Simulation summary

MgRu8Ga23 (Cm) by r2SCAN -> formation enthalpy -0.3 eV atom⁻¹
TaMoTe$_4$ (Pmma) by HSE06 -> computed band-gap energy 0.0 eV
Ca$_3$Pd$_4$Pb$_{13}$ (Pm$\bar{3}$n), (110) surface plane by PET-MAD -> adsorption energy of intact H$_2$O from a machine-learned potential, with geometries optimized by the same potential -0.83 eV
Li14MnO8H (Cm) by r2SCAN -> formation enthalpy -1.8 eV atom⁻¹
ZnBeSe2 (Pna21) by HSE06 -> computed band-gap energy 3.6 eV
Li$_3$B$_3$Te$_2$O$_{12}$ (Ia$\bar{3}$d), neutral oxygen vacancy ($\mathrm{V_{O}}$) by r2SCAN -> vacancy-induced change in total magnetic moment 0.00 μB
Tm$_6$C$_3$Te$_2$ (C2/m) by r²SCAN+rVV10 -> mean atomic volume 22 Å3/atom
BaCuInS3 (Cmcm), (130) surface by r²SCAN+rVV10 -> γ$_{surf}$ 0.5 J m⁻²